First-principles data

When TaS$_2$Br$_2$ (space group P-1, #2) is calculated with r2SCAN+rVV10, the m*$_e$ (∥ layers) is 1.1 m0, the m*$_{DOS}$ (electrons) is 3.1 m0, the CB effective density of states at 300 K is 1.4e+20 cm^-3, the energy separation to the next conduction band is 0.60 eV, the valence-band hole effective mass is 2.6 m0 and the in-plane hole mass is 4.8 m0.